Computed values

1. HfAuGa [F-43m], +1% biaxial strain in the (001) plane: GGA-PBEsol theoretical electronic band gap 0.45 eV
2. monoclinic Ga6SbAs5 [#8]: GGA-PBEsol bulk elastic modulus 61 GPa